dissociative ionization of gaseous SiH2Br2 into SiHBr2 + H⁺ + 2 e⁻ by electron impact by r2SCAN-D4//ωB97X-D3(BJ) (remark: not checked against measurements) => thermochemical threshold energy at 0 K 17.19 eV
electron-induced dipolar dissociation of gaseous SiHFI into I⁻ and SiHF⁺ by ωB97M-V//ωB97X-D3(BJ) (remark: not checked against measurements) => thermochemical threshold energy at 0 K 8.21 eV
gas-phase dissociative ionization e⁻ + Sn(OH)(dmamp) → Sn(OH) + dmamp⁺ (rearranged) + 2 e⁻, dmamp: 1-dimethylamino-2-methyl-2-propoxo by B2GP-PLYP-D3(BJ)//ωB97X-D3(BJ) (remark: not checked against measurements) => thermochemical threshold energy at 0 K 8.94 eV
reaction WBr4(g) + e⁻ → WBr3⁺(g) + Br(g) + 2e⁻ by PBE0-D3(BJ)//ωB97X-D3(BJ) (remark: not checked against measurements; a ground state's spin is unsure) => thermochemical threshold energy at 0 K 11.26 eV